formula & space group & theory & calculated bandgap [eV] \\
\hline
Co₂Si₂Yb & #69 & HSE06 & 0.00 \\